PBEsol ΔSCF on r2SCAN+rVV10 geometries predicts that a C atom (in C5H7O2; bonded to O and 2 C; one of 2 alike) of reacted acetylacetone (enol) (split into C5H7O2 (on Hf) and H (on O)) on bare monoclinic HfO2(-111) (coverage 0.76 per nm²) (remark: its lab check passed, but had no case like this; other products may be lower; less sure, as electrons probably drifted into a level that the hole pulls down) has a core-level C 1s binding energy (from the vacuum level of the adsorbate-free surface, calibrated to one measured line) of 292.27 eV. RPBE on r2SCAN geometries predicts that Na substituting for Ti in amorphous TiN (mean across local environments, one per site) (remark: not checked against measurements; a learned potential made the glass) has a substitution energy (against bulk Na and bulk Ti) of 2.31 eV. transition-state theory on r2SCAN+rVV10 gives the reaction O-[C4H12NSi]* + MoO2Cl2 → O-MoOCl2(O[C4H12NSi])* at a full inhibitor layer of bis(dimethylamino)dimethylsilane (bound by SiMe2(NMe2)2 + H* → SiC4H12N* + C2H7N; 1.8 per nm²), less one molecule per cell, on amorphous Al2O3 surface bearing 7.2 OH groups per nm² (1.11 nm² supercell, gas pressure 10 Pa) (remark: not checked against measurements; an unconfirmed saddle; one patch of a glass that a learned potential made; other bonds change too; the product can fall back, so it assumes a further step that takes 1 s; the slab has a lower form; with estimated vibrations) a log10 of the net rate per site in s⁻¹, ignoring competing reactions (250 °C) of -3.8, a log10 of the net rate per site in s⁻¹, ignoring competing reactions (400 °C) of -5.7 and a log10 of the net rate per site in s⁻¹, ignoring competing reactions (550 °C) of -7.2. r2SCAN molecular dynamics predicts that one impact of a neutral 50 eV Ar atom on bare Si(100), with buckled dimers (p(2×2)) (incident at 30° from the normal, on a line that passes 0.40 Å from Si 0.7 Å below the top and 1.33 Å from Si 1.4 Å below the top, slab at 0 K, depths below the host's highest atom, negative above it) (remark: one trajectory, not a mean) has a gain in potential energy (at 23.2 fs) of 20.62 eV, a gain in potential energy (at 30 fs) of 6.75 eV, a gain in potential energy (at 73.4 fs) of 18.84 eV, a gain in potential energy (at 121.5 fs) of 25.61 eV, a gain in potential energy (at 156 fs) of 22.96 eV and a gain in potential energy (at 201.6 fs) of 18.95 eV.